Task: estimate the HSE12s result for the (1 1 0) surface of K2LiInAs2 (space group Cmce) (14.8 Å film).
Answer: CBM depth below vacuum 2.6 eV

Task: estimate the r²SCAN result for the (11-20) surface of Rb3OI (space group P63/mmc) (11.6 Å film).
Answer: CBM depth below vacuum 0.8 eV

Task: estimate the HSE06 result for the (11-20) surface of InBiTe2 (space group R3m) (6.6 Å film).
Answer: CBM depth below vacuum 3.9 eV

Task: estimate the r²SCAN result for the (110) surface of CsSnS3 (space group P-1) (10.8 Å film).
Answer: CBM depth below vacuum 3.2 eV

Q: What does rVV10 give for a sheet of In2SeS (space group Imm2) (1 layer)?
A: The CBM depth below vacuum is 4.8 eV.

Q: What does r²SCAN give for the (11-20) surface of LiBaP (space group P63/mmc) (6.7 Å film)?
A: The CBM depth below vacuum is 2.5 eV.

Q: What does HSE06 give for the (1 1 0) surface of RbPS3 (space group Immm) (21.4 Å film)?
A: The CBM depth below vacuum is 2.8 eV.

Q: What does HSE06 give for the (010) surface of MgBe2Se3 (space group Cc) (11.5 Å film)?
A: The CBM depth below vacuum is 2.7 eV.

Task: estimate the r²SCAN result for the (1 0 0) surface of SrHN (space group Cmcm) (12.9 Å film).
Answer: CBM depth below vacuum 1.1 eV

Task: estimate the r²SCAN+SOC result for the (110) surface of SnGe3 (space group Pmm2) (3.5 Å film, hydrogen-capped).
Answer: CBM depth below vacuum 3.1 eV

Task: estimate the r²SCAN result for the (0 1 0) surface of Cd3HgSeTe3 (space group Cm) (9.1 Å film).
Answer: CBM depth below vacuum 4.1 eV

Task: estimate the HSE06 result for a (100) film of TaAsO5 (about 10 Å thick (on the ordered crystal's own axes), with Se for the outermost O).
Answer: CBM depth below vacuum 4.3 eV